{"formula": "clean (111) surface of copper", "case": "reaction [C4H10O3P]* + HfI4 → I* + [C4H10O3P]HfI3* at a full inhibitor layer of butylphosphonic acid (bound by BuPO3H2 → PC4H10O3* + ½ H2; 5.4 per nm²), less one molecule per cell,, 1.48 nm² supercell, gas pressure 10 Pa", "xc": "transition-state theory on optB88-vdW//r2SCAN+rVV10", "remark": "not checked against measurements; a lower path may exist; from a constrained structure, not a true saddle; the reference layer relaxed to a lower form; the top may be a constrained point on the way into the layer; with estimated vibrations", "log10(net TOF / s⁻¹) at 150 °C, without competing reactions": -23.1, "log10(net TOF / s⁻¹) at 250 °C, without competing reactions": -18.9, "log10(net TOF / s⁻¹) at 350 °C, without competing reactions": -16.0}
{"formula": "amorphous Al2O3 surface with an OH density of 7.2 nm⁻²", "case": "reaction O-H* + MoO2(acac)2 → O-MoO2(acac)* + Hacac (MoO2(acac)2 = bis(acetylacetonato)dioxomolybdenum) at a full inhibitor layer of (dimethylamino)trimethylsilane (bound by SiMe3(NMe2) + H* → SiC3H9* + C2H7N; 2.7 per nm²), less one molecule per cell,, 1.11 nm² supercell, gas pressure 10 Pa", "xc": "transition-state theory on ωB97M-V//r2SCAN+rVV10", "remark": "not checked against measurements; crowded by its periodic images; one patch of a glass that a learned potential made; the slab has a lower form; with estimated vibrations", "log10(net TOF / s⁻¹) at 150 °C, without competing reactions": 1.1, "log10(net TOF / s⁻¹) at 250 °C, without competing reactions": 1.9, "log10(net TOF / s⁻¹) at 350 °C, without competing reactions": 1.0}
{"formula": "amorphous WO3 with 4.1 OH per nm² (a model of tungsten's native oxide), carrying the product of O-H* + RuCp2 → O-Ru(C5H5)* + CpH", "case": "reaction Ru(C5H5)* + H2 → RuH* + CpH, surface cell area 1.46 nm²", "xc": "HSE06-D3(BJ)//r2SCAN+rVV10", "remark": "not checked against measurements; its electronic state is in doubt; one patch of a glass that a learned potential made; the precursor's own reaction is doubtful", "ΔE‡ (from the adsorbed state) [eV]": 1.19, "energy of the transition state with respect to the separated reactants [eV]": 1.08, "ΔEr for forming the adsorbed products from the non-interacting reactants [eV]": 0.10, "overall energy change of reaction from isolated reactants to isolated products [eV]": 3.40, "desorption energy of the gaseous by-product [eV]": 3.29}
{"formula": "clean TiN(100)", "case": "reaction [C2H3O2]* + Ru(cymene)(chd) → [C2H3O2]Ru(cymene)* + chd (Ru(cymene)(chd) = (1,3-cyclohexadiene)(p-cymene)ruthenium) at a full inhibitor layer of acetic acid (bound by AcOH → C2H3O2* + ½ H2; 5.6 per nm²), 1.78 nm² supercell, gas pressure 10 Pa", "xc": "transition-state theory on optB88-vdW//r2SCAN+rVV10", "remark": "not checked against measurements; from a constrained structure, not a true saddle; its electronic state is in doubt; with estimated vibrations", "Arrhenius activation energy of the surface reaction starting from the adsorbed state at 250 °C [eV]": 4.96, "log10(k/s⁻¹) from the adsorbed state at 250 °C": -35.2, "decadic logarithm of the reaction probability per incident molecule at 250 °C": -47.2}
{"formula": "clean (0001) surface of ruthenium", "case": "reaction [C4H9S]* + Ru(acac)3 → acac* + [C4H9S]Ru(acac)2 (Ru(acac)3 = tris(acetylacetonato)ruthenium) at a full inhibitor layer of butanethiol (bound by BuSH → C4H9S* + ½ H2; 5.7 per nm²), surface cell area 1.57 nm²", "xc": "rev-vdW-DF2//r2SCAN+rVV10", "remark": "not checked against measurements; a surface atom is drawn up, over an unknown barrier; an inhibitor lifts off the surface, over an unknown barrier; includes a rearrangement of the surface; its electronic state is in doubt; the top may be a constrained point on the way into the layer", "energy of the transition state with respect to the separated reactants [eV]": 6.90}
{"formula": "amorphous MoO3 with 4.1 OH per nm² (a model of molybdenum's native oxide)", "case": "reaction Ru(cymene)(chd) → Ru(cymene)* + chd (Ru(cymene)(chd) = (1,3-cyclohexadiene)(p-cymene)ruthenium), 1.46 nm² cell", "xc": "HSE06-D3(BJ)//r2SCAN+rVV10", "remark": "r2SCAN+rVV10 missed its lab check on barriers; a lower path may exist; from a constrained structure, not a true saddle; its electronic state is in doubt; one patch of a glass that a learned potential made", "ΔE‡ (from the adsorbed state) [eV]": 1.90, "energy of the transition state with respect to the separated reactants [eV]": 0.10}
{"formula": "amorphous HfO2 with 6.7 OH per nm², carrying the product of O-H* + MoO2Br2 → O-MoO2Br* + HBr", "case": "reaction MoO2Br* + H2 → MoHOBr(OH)*, 1.19 nm² supercell, gas pressure 10 Pa", "xc": "transition-state theory on HSE06-D3(BJ)//r2SCAN+rVV10", "remark": "not checked against measurements; one patch of a glass that a learned potential made; with estimated vibrations", "log10(k/s⁻¹) from the adsorbed state at 250 °C": -4.5}
{"formula": "clean (110) surface of molybdenum", "case": "reaction AlCl3 → AlCl2* + Cl* at a full inhibitor layer of butanethiol (bound by BuSH → C4H9S* + ½ H2; 5.9 per nm²), surface cell area 1.54 nm²", "xc": "rev-vdW-DF2//r2SCAN+rVV10", "remark": "not checked against measurements; from a constrained structure, not a true saddle; the inhibitors move aside, over an unknown barrier; the top may be a constrained point on the way into the layer", "energy of the transition state with respect to the separated reactants [eV]": 2.29, "increase in TS energy caused by the inhibitor, relative to the uninhibited surface, each at its best site [eV]": 4.72}
{"formula": "α-cristobalite SiO2(101) slab terminated with OCH3 at 4.9 groups/nm²", "case": "reaction OMe* + HfCl4 → Cl* + HfCl3(OMe), 1.63 nm² supercell, gas pressure 10 Pa", "xc": "transition-state theory on ωB97M-V//r2SCAN+rVV10", "remark": "r2SCAN+rVV10 missed its lab check on sticking probabilities", "log10(net TOF / s⁻¹) at 150 °C, without competing reactions": -5.5, "log10(net TOF / s⁻¹) at 250 °C, without competing reactions": -4.4, "log10(net TOF / s⁻¹) at 350 °C, without competing reactions": -4.0, "log10(net TOF / s⁻¹) at 450 °C, without competing reactions": -3.7}
{"formula": "AlN(0001), with NH2 on three in four of the top Al atoms and NH3 on the rest, carrying the product of Mo(cht)(CO)3 → Mo(cht)(CO)2* + CO", "case": "reaction Mo(cht)(CO)2* + H2 → Mo(cht)(CO)(H2)* + CO, surface cell area 1.00 nm²", "xc": "rev-vdW-DF2//r2SCAN+rVV10", "remark": "not checked against measurements; the polar slab has an unscreened field", "ΔEr for forming the adsorbed products from the non-interacting reactants [eV]": 1.43, "overall energy change of reaction from isolated reactants to isolated products [eV]": 1.61, "desorption energy of the gaseous by-product [eV]": 0.18}
{"formula": "W(110), with half a layer of O in threefold hollows (2×1) versus methylated amorphous SiO2 (a model of SiOCH), with 2.8 Si-CH3 and 1.4 OH per nm²", "case": "initial uptake of bis(ethylcyclopentadienyl)ruthenium with no inhibitor, precursor supplied at 10 Pa", "xc": "transition-state theory on r2SCAN+rVV10 (no better than guessing on published processes)", "remark": "this method missed its lab check on sticking probabilities; first steps on ideal surfaces, not a film's selectivity; one patch of a glass that a learned potential made; the slab may have a lower form; this approach missed its lab check on selectivity; uptake on O-covered W may be too high; uptake on SiOCH may be too high", "log10(rate on O-covered W / rate on SiOCH) at 250 °C": 18.4, "log10(rate on O-covered W / rate on SiOCH) at 350 °C": 15.0}
{"formula": "clean (0001) surface of cobalt", "case": "reaction Ru(acac)3 → C15H20O6Ru* + H* (by C-H scission; Ru(acac)3 = tris(acetylacetonato)ruthenium), surface cell area 1.47 nm²", "xc": "rev-vdW-DF2//r2SCAN+rVV10", "remark": "r2SCAN+rVV10 missed its lab check on barriers; a higher saddle may lie on the way", "energy of the transition state with respect to the separated reactants [eV]": -1.37}